- As2S3 (010)/XeF4 (10-2): r²SCAN+rVV10 interface separation energy 0.15 J/m2, shortest interfacial contact distance 2.94 angstrom, dipole-induced potential shift at the interface -0.17 eV